{"formula": "(0001) face of bare cobalt", "case": "ordered monolayer of the phosphonic acid C4H11O3P (R-PO(OH)2 → RPO3* + H2, R = butyl), packing density 4.76 molecules/nm², 1 per supercell", "xc": "rev-vdW-DF2", "remark": "not checked against measurements; uncertain by about 0.2 μB", "coating-induced spin moment change of the ferromagnetic slab [μB per molecule]": 0.6}
{"formula": "(111) face of bare nickel", "case": "ordered monolayer of the thiol C4H10S (R-SH → RS* + ½ H2, R = butyl), packing density 4.81 molecules/nm², 1 per supercell", "xc": "rev-vdW-DF2", "remark": "not checked against measurements; uncertain by about 0.2 μB", "coating-induced spin moment change of the ferromagnetic slab [μB per molecule]": -0.5}